Simulation summary

MnNiPdO6 [P312] by MS2 → largest spin moment on one atom 2.696 μB